First-principles data

L21 Co₂FeGe
functional: LAK
average DOS within approximately ±0.4 eV of the Fermi level: 0.210 states/eV per atom
spin polarization near EF: 47.32 %
maximum site-projected spin moment: 3.152 μB

TiPd, (100) film, about 11 Å thick, with Pt for the outermost Pd
functional: DFT-PBEsol
theoretical bandgap: 0.00 eV